DFT results

BH3 on clean Ru(0001) (coverage 0.99 per nm², intact) was studied in RPBE (remark: the same calculation in r2SCAN+rVV10 missed its lab check; counts from the monomer, though the vapour can be largely dimers), where its adsorbate binding energy Eb (more negative = stronger binding) equals -2.45 eV.
Within BEEF-vdW + harmonic transition-state theory on rescaled rev-vdW-DF2 geometries and vibrations, inward diffusion of C at the Co/Si-terminated CoSi2(110) surface (1.2 C atoms/nm², from its most stable site on the surface to that up to 2.15 Å deep) (remark: not checked against measurements; a lower route may have been missed) is found to have a log₁₀(k/s⁻¹) at 200 °C of 5.0, a log₁₀(k/s⁻¹) at 300 °C of 6.5 and a log₁₀(k/s⁻¹) at 400 °C of 7.5.